Computed values

[DFT-PBEsol] RbZnP (rubidium zinc phosphide) [P63/mmc]: formation energy = -0.4 eV/atom
[hybrid DFT (HSE06)] Mg-Ru-Cu-Ag compound Mg4Ru2CuAg [P4/mmm], 1/1 superlattice: theoretical band gap = 0.0 eV
[DFT (LDA)] CGa2NZr6 [C2/m], 1/1 superlattice: density of states within about 0.4 eV of the Fermi level = 0.661 states/eV per atom
[optB86b-vdW] CaAuBi [P63mc] (remark: doubtful: it includes the strain energy of another functional's geometry): formation energy = -0.7 eV/atom
[DFT-PBEsol] AlB2-type chromium diboride [P6/mmm] (remark: doubtful): lattice constant c = 2.919 Å; vs experiment: a = 2.969, c = 3.066 Å (θ, AlB2 type)
[hybrid DFT (HSE06)] CsTbS2 [R-3m]: mean electron effective mass = 0.44 m_e
[PBEsol+DMFT] Ni-Cd compound Ni3Cd [P63/mmc]: largest lasting moment of a d shell in the paramagnet = 0.276 μB, largest instantaneous moment of a d shell = 0.991 μB, mass enhancement of the quasiparticles = 2.247
[HISS] YAgGe [P63/mmc]: density of states within about 0.4 eV of the Fermi level = 0.203 states/eV per atom
[DFT (r2SCAN)] Zr4Ni [I4/m] (remark: doubtful: the cells may differ in a second way, such as a distortion that only some of them made, so their differences needn't come from the stated change): mean distance from Ni to its 8 nearest neighbours = 2.791 Å
[DFT (r2SCAN)] Zr-Pt-Ga compound ZrPt2Ga [P63/mmc]: volume = 17 Å³/atom
[EAM (force field)] Cu3Ag3Al2 [Pmm2], 1 + 1 superlattice: elastic Debye temperature = 273.6 K
[vdW-DF-cx] MoSi2-type AlAu2 [I4/mmm]: volume = 16 Å³/atom